HSE06 on r²SCAN geometries gives a Zn atom (bonded to 4 O; 3.99 Å from the defect) at an O vacancy holding one H (charge +1; as H on metal; the missing O was bonded to 3 In and 1 Zn; nearest metals Zn at 2.1 Å, In at 2.1 Å, In at 2.6 Å, In at 2.8 Å and Ga at 3.0 Å) in amorphous InGaZnO4 (a-InGaZnO4) (remark: such values missed their lab check; a learned potential made the glass; the structure isn't a minimum in HSE06; the sign means little, as η is near 1) a quadrupole coupling C_Q of ⁶⁷Zn of -26.9 MHz.